Calculated properties

* cubic Nb (Im-3m), cobalt on a lattice site: PBEsol (remark: this method makes the host too soft in shear; this method missed its lab check) slope of the formation energy with tensile biaxial strain in the (110) plane 45 meV/%, slope of the formation energy with tensile strain under uniaxial stress along [100] 28 meV/%